Simulation summary

| Compound | System | Method | Remark | Harmonic vibrational frequency [1/cm] |
|---|---|---|---|---|
| α-cristobalite SiO2(101) with 4.9 single silanols per nm² | band of the torsion of OH bonded to Si (one mode per cell) at the reacting site before the step Zn-O-H* + HfCl4 → Zn-O-HfCl3* + HCl (earlier: ZnMe2 binds at O-H and loses Me as CH4, then H2O replaces the grafted group's Me with OH, releasing CH4), 1.6 nm² cell | rev-vdW-DF2 | such values missed their lab check in r2SCAN+rVV10 | 921 |